| compound | space group | case | theory | remark | result |
|---|---|---|---|---|---|
| cubic Ag3Hf | Pm-3m, no. 221 | same cell size and shape as HfRh3 | DFT (PBE) | - | average DOS within approximately ±0.2 eV of the Fermi level 1.112 states/eV per atom; mean magnitude of the group velocity on the Fermi surface 3.121 10⁵ m/s |
| cubic tungsten(VI) oxide | - | biaxially strained by +1% in the (001) plane | AM05 | without LO-TO splitting | highest Γ-point phonon frequency 570 cm^-1 |